Calculated properties

Compound	System	Functional	Remark	q$_B$(reacting Ti, TS) from Bader charge analysis [e]	q$_B$(reacting Ru, TS) from Bader charge analysis [e]	q$_B$(reacting C, TS) from Bader charge analysis [e]
TiN (100), bare	reaction RuCpEt(CO)2 → Ru(C5H5)(CO)2* + Et* (RuCpEt(CO)2 = dicarbonyl(cyclopentadienyl)(ethyl)ruthenium) at a full inhibitor layer of bis(dimethylamino)dimethylsilane (bound by SiMe2(NMe2)2 → SiC4H12N* + C2H6N*; 1.1 per nm²), less one molecule per cell,, 1.78 nm² cell	r²SCAN+rVV10	its electronic state is in doubt	1.88	0.77	-0.34